Computed values

ordered Sn$_{0.125}$Si$_{0.375}$Ge$_{0.5}$ in No. 25, -3% equibiaxial strain in (001)
functional: DFT-PBEsol
energy difference ΔE with respect to the unstrained lattice: 17.85 meV per atom
average in-plane stress (tensile positive): -3.970 GPa

Sc$_{2}$S$_{3}$ in No. 12, +0.5% [010] uniaxial strain
functional: SevenNet-0+D3(BJ) (machine-learned potential)
energy difference ΔE with respect to the unstrained lattice: 0.151 meV per atom
stress along the uniaxial loading direction (positive for tension): 0.473 GPa